compound; space group; method; Ta 5d electron count per atom (filled states); DOS-weighted average of E − EF over occupied Ta 5d states [eV]; Nb 4d electron count per atom (filled states); DOS-weighted average of E − EF over occupied Nb 4d states [eV]
monoclinic Ta6Nb5; C2/m, monoclinic; r2SCAN meta-GGA; 4.0; -1.71; 4.3; -1.65